{"formula": "t-phase HfO2 (P42/nmc) with 12.5% Cr (cation-site basis) and 3.12% compensating O vacancies (O-site basis)", "case": "stress-free, one quasi-random Hf28Cr4O62 cell", "xc": "r2SCAN+rVV10", "remark": "the tetragonal cell is distorted, and is tetragonal only on average", "mean Hf charge state from Bader partitioning, positive for electron loss [e]": 2.73}
{"formula": "Pca2_1 HfO2 with 12.5 cat.% Y clustered on adjacent cation sites and compensating V_O on 3.12% of O sites", "case": "stress-free, Hf28Y4O62 cell", "xc": "r2SCAN+rVV10", "mean Hf charge state from Bader partitioning, positive for electron loss [e]": 2.73, "mean O charge state from Bader partitioning, positive for electron loss [e]": -1.38}
{"formula": "HfO2 (monoclinic, P21/c) with an S anion-site fraction of 1.56%", "case": "stress-free, Hf32O63S cell", "xc": "r2SCAN+rVV10", "mean Hf charge state from Bader partitioning, positive for electron loss [e]": 2.71, "mean O charge state from Bader partitioning, positive for electron loss [e]": -1.36, "mean S charge state from Bader partitioning, positive for electron loss [e]": -1.16}
{"formula": "Hf0.5Zr0.5O2 in the centrosymmetric, antipolar orthorhombic Pbca structure", "case": "clamped to the polar phase's (011) plane at +3% biaxial strain, in its own lowest orientation, one quasi-random Hf16Zr16O64 cell", "xc": "r2SCAN+rVV10", "mean Hf charge state from Bader partitioning, positive for electron loss [e]": 2.73, "mean Zr charge state from Bader partitioning, positive for electron loss [e]": 2.69, "mean O charge state from Bader partitioning, positive for electron loss [e]": -1.36}